Calculated properties

formula	system	functional	remark	segregation energy from a substitutional site in bulk CuAl2 (negative if bound) (most stable site) [eV]
θ-CuAl2 with Mn substituted on Cu sites at the (112)[1-10] symmetric tilt grain boundary	one solute atom per 0.83 nm²	PBEsol	not checked against measurements	-0.62